First-principles data

| Formula | Symmetry | Method | Formation energy per atom [eV/atom] |
|---|---|---|---|
| GeZnO2 | P3m1, trigonal | MACE-MPA-0 (machine-learned potential) | -1.22 |
| BaMgGa4 | Pmmm, orthorhombic | PBE | -0.24 |